otherwise H-terminated Si(001)-(2×1) with rebonded SB steps, reaction SiH3Cl(g) → SiH3* + Cl* (dissociative adsorption) at two neighbouring rebonded atoms at a step's foot (bare Si and bare Si), 4.73 nm² surface cell | transition-state theory on r2SCAN+rVV10 (remark: this method missed its lab check on barriers) | log10 of the rate in s⁻¹ per unoccupied site for gas-phase reactant at 1 Torr crossing the barrier at 400 °C 2.3 | log10 of the rate in s⁻¹ per unoccupied site for gas-phase reactant at 1 Torr crossing the barrier at 600 °C 2.3 | log10 of the rate in s⁻¹ per unoccupied site for gas-phase reactant at 1 Torr crossing the barrier at 800 °C 2.3 | log10 of the rate in s⁻¹ per unoccupied site for gas-phase reactant at 1 Torr crossing the barrier at 1000 °C 2.4 | log10[k(400 °C)/s⁻¹], starting from the adsorbed state 10.0 | log10[k(600 °C)/s⁻¹], starting from the adsorbed state 10.3
amorphous SiO₂ film surface carrying 4.1 fluorine atoms per nm², ligand transfer F* + SiCl2(CH3)2 → Cl* + SiFCl(CH3)2, which hands Cl to a top Si atom (originally bonded to 3 O and 1 F), 1.45 nm² surface cell | transition-state theory on r2SCAN+rVV10 (remark: this method missed its lab check on barriers; one patch of a glass that a learned potential made) | base-10 logarithm of the forward rate per unoccupied site in s⁻¹, from the gas at 1 Torr, 150 °C -16.6 | base-10 logarithm of the forward rate per unoccupied site in s⁻¹, from the gas at 1 Torr, 250 °C -13.4 | base-10 logarithm of the forward rate per unoccupied site in s⁻¹, from the gas at 1 Torr, 350 °C -11.2 | log10 of the kinetic constant in s⁻¹ for the adsorbed molecule passing over the barrier at 150 °C -10.6 | log10 of the kinetic constant in s⁻¹ for the adsorbed molecule passing over the barrier at 250 °C -6.4 | log10 of the kinetic constant in s⁻¹ for the adsorbed molecule passing over the barrier at 350 °C -3.5